Computed values

PBEsol ΔSCF on r²SCAN+rVV10 geometries run on surface-hydroxylated m-HfO2(-111) (2.3 OH_t and 2.3 OH_br per nm²), surface Hf atom (bonded to 7 O; 1.8 Å below the adsorbate-free surface's top heavy atom) beside intact adsorbed TaF5, adsorbed at a surface density of 0.76 × 10¹⁴ per cm² (remark: its lab check passed, but had no case like this; partly dissociated, with a bond stretched by over 18%; a bond of the surface opens; less sure for a transition metal in a compound) finished: core-level Hf 4f7/2 binding-energy shift (relative to the substrate's own line) = -0.01 eV